[rev-vdW-DF2] hydroxylated α-Al2O3(0001) slab with 15.3 bridging OH per nm² of surface, ordered monolayer of the silanetriol C11H26O4Si (O-H* + R-Si(OH)3 → O-Si(OH)2R* + H2O, R = 11-hydroxyundecyl), Γ = 5.11 molecules nm⁻², 1/cell (remark: this kind of calculation missed its lab check; such changes were mostly too negative; the silanes aren't cross-linked): ΔΦ (vacuum level shift, no band bending) = 1.72 eV
[transition-state theory on optB88-vdW//r2SCAN+rVV10] a-HfO2 slab with 6.7 surface OH per nm², MoCl5 adsorbed on a full inhibitor layer of butylphosphonic acid (bound by BuPO3H2 + OH* → PC4H10O3* + H2O; 3.3 per nm²), in-plane cell area 1.19 nm², pressure of the gas 10 Pa (remark: not checked against measurements; one patch of a glass that a learned potential made; the adsorbed precursor has a lower state, perhaps behind a barrier; with estimated vibrations): log10(equilibrium coverage) of the molecularly adsorbed species at 400 °C, as a fraction of sites and with reactions neglected = -7.9
[RPBE] body-centered cubic Mo, migration of the Al(Mo)–Va(Mo) pair, path: the lowest for long-range travel (remark: a rival form or path lies close; the same calculation in PBEsol missed its lab check): pressure derivative of the migration barrier, dE_m/dP = -0.1 Å3, rate of change of the diffusion barrier with equibiaxial tensile strain in the (110) plane, lowest value over orientations = -47 meV/%, strain derivative of the migration barrier for biaxial strain in the (110) plane (tensile positive), maximum over orientations = 46 meV/%, min. dE_m/dε over orientations (uniaxial stress ∥ [100], tensile ε > 0) = -19 meV/%, upper limit over orientations of the slope of hopping barrier versus tensile strain, uniaxial loading along [100] = 11 meV/%
[HSE06] Al2O3/SiO2/Si(001), O atom (bonded to 1 Si at 1.59 Å and 1 Al at 1.71 Å with an angle of 114°; 2.2 Å into the amorphous SiO2 from the SiO2/Al2O3 interface nearest the channel's lower face) in a stack (remark: one small model of the interface): q_O (IAO, ground state) = -0.94 e